PET-OMAD-S (machine-learned potential) predicts that CdSiAs2 (space group P-4m2) (remark: without LO-TO splitting) has a highest zone-center phonon of 397 cm-1.

rigid-ion Morse (force field) gives Ba<sub>3</sub>Ti<sub>2</sub>SnO<sub>9</sub> (space group P-3m1) (remark: without LO-TO splitting) a highest zone-center phonon of 757 cm-1.

r2SCAN predicts that Cd5S3SeTe (space group R3m) (remark: without LO-TO splitting) has a highest zone-center phonon of 288 cm-1.

HSE06 predicts that Heusler TiFe2Sn (space group Fm-3m) (remark: without LO-TO splitting) has a highest zone-center phonon of 294 cm-1.